DFT results

Task: estimate the DFT (PBEsol) result for AgAlSSe (space group Cc).
Answer: mean electronic relative permittivity 6.719 and long-wavelength refractive index (mean over directions) 2.592

Task: estimate the DFT (r2SCAN) result for substitutional gold on the silver site (next to 1 Ag, 1 In and 7 La) in La$_{3}$Ag$_{3}$In (space group P-1) (1/12 substitution).
Answer: lattice constant a 4.605 Å, lattice constant b 6.095 Å, lattice constant c 15.27 Å, mean distance from the doped site to its 9 nearest neighbours 3.208 Å and change in volume per atom -0.341 %